HfZrO4 (hafnium zirconate) [Pc], Ti(Hf) defect, net spin moment: 1 μB for charge +1, 0 μB for charge 0; hybrid DFT (HSE06) (remark: the same atoms are lower as another defect; the host also self-traps holes; such energies were too low in their lab check); vertical optical ionization energy, hole to the valence band, initial charge state +1: 2.06 eV
beta-gallium sesquioxide [C2/m], Au(Ga) defect, 6-coordinate Ga site, mean Ga–O bond length 2.00 Å, spin-only moments 0 μB (charge +2) and 1 μB (charge +1); DFT (r2SCAN) (remark: the host also self-traps holes; such energies were too low in their lab check); vertical optical ionization energy, hole to the valence band, initial charge state +2: 1.81 eV